Ti2RuO7 [P21/c]
functional: r²SCAN+rVV10
calculated density: 4.78 g/cm3
energy above the lowest-energy combination of other phases: 34 meV atom⁻¹
atomization energy per atom: 6.02 eV per atom
D(E_F): 0.11 per eV per atom

YVI5 [P2/c, no. 13]
functional: r²SCAN+U+rVV10
calculated density: 4.85 g/cm3
energy above the lowest-energy combination of other phases: 9 meV atom⁻¹

Si2CO6 [Cmcm, no. 63]
functional: r²SCAN+rVV10
calculated density: 2.24 g/cm3
energy above the lowest-energy combination of other phases: 24 meV atom⁻¹
atomization energy per atom: 6.30 eV per atom

ScAs3Se6 [Pmn21]
functional: r²SCAN+rVV10
calculated density: 4.87 g/cm3
energy above the lowest-energy combination of other phases: 33 meV atom⁻¹
atomization energy per atom: 3.52 eV per atom

Sb2S3 [Cmc21, no. 36]
functional: r²SCAN+rVV10
calculated density: 4.45 g/cm3
atomization energy per atom: 3.27 eV per atom
lab value: Sb2S3 (Pnma): cohesive energy = 3.12 eV per atom (heats of formation); Sb2S3 (stibnite, Pnma): density = 4.63 g/cm³ (calculated from X-ray cell)

ScSbSe2 [P21/m, no. 11]
functional: r²SCAN+rVV10
calculated density: 4.88 g/cm3
energy above the lowest-energy combination of other phases: 59 meV atom⁻¹
atomization energy per atom: 4.34 eV per atom

AlSi2Bi [C2/m, no. 12], non-spin-polarized
functional: r²SCAN+rVV10
calculated density: 5.32 g/cm3
atomization energy per atom: 3.91 eV per atom
D(E_F): 0.244 per eV per atom

Cu2PtSi [P4/nmm, no. 129]
functional: r²SCAN
calculated density: 11.43 g/cm3
energy above the lowest-energy combination of other phases: 119 meV atom⁻¹
atomization energy per atom: 4.76 eV per atom
D(E_F): 0.30 per eV per atom

Na12Mg2W3O17 [P-1, no. 2]
functional: r²SCAN+rVV10
calculated density: 5.01 g/cm3
energy above the lowest-energy combination of other phases: 41 meV atom⁻¹
atomization energy per atom: 4.93 eV per atom

BiMoS3 [P-3]
functional: r²SCAN+rVV10
calculated density: 5.92 g/cm3
energy above the lowest-energy combination of other phases: 74 meV atom⁻¹
atomization energy per atom: 4.23 eV per atom
D(E_F): 0.12 per eV per atom

Ti2Ge3SiF18 [P-1, no. 2]
functional: r²SCAN
calculated density: 2.82 g/cm3
energy above the lowest-energy combination of other phases: 26 meV atom⁻¹
atomization energy per atom: 4.72 eV per atom

Hf2Mo2N [P3, no. 143]
functional: r²SCAN
calculated density: 12.00 g/cm3
atomization energy per atom: 6.50 eV per atom
D(E_F): 0.447 per eV per atom

Zr3TaS8 [R-3m, no. 166]
functional: r²SCAN+rVV10
calculated density: 4.42 g/cm3
energy above the lowest-energy combination of other phases: 38 meV atom⁻¹
atomization energy per atom: 5.85 eV per atom
D(E_F): 0.33 per eV per atom

Ag2TiNbS4 [P63/mmc, no. 194]
functional: r²SCAN+rVV10
calculated density: 5.32 g/cm3
energy above the lowest-energy combination of other phases: 40 meV atom⁻¹
atomization energy per atom: 4.79 eV per atom
D(E_F): 0.37 per eV per atom

ScC3Bi4 [P3, no. 143]
functional: r²SCAN+rVV10
calculated density: 8.17 g/cm3
energy above the lowest-energy combination of other phases: 44 meV atom⁻¹
atomization energy per atom: 4.86 eV per atom
D(E_F): 0.21 per eV per atom

RaAg2Au4 [Pnma, no. 62]
functional: r²SCAN
calculated density: 13.17 g/cm3
energy above the lowest-energy combination of other phases: 63 meV atom⁻¹
atomization energy per atom: 3.29 eV per atom
D(E_F): 0.25 per eV per atom